At the r²SCAN+rVV10 level, a surface O atom (bonded to Si, and to Ga of the adsorbate; level with the adsorbate-free surface's top heavy atom; one of 2 alike) beside the adsorbed product of the step O-H* + O-GaEt2* → (O)2GaEt* + C2H6 (earlier: GaEt3 binds at O-H and loses Et as C2H6) on amorphous SiO2 with 4.1 OH per nm² (coverage 0.69 per nm²) (remark: one small patch, and a learned potential made the glass; the surface is metastable, as it has a lower form; the product may have lower forms) shows a bond length O-Si of 1.59 Å and a bond length O-Ga (to the adsorbate) of 1.79 Å.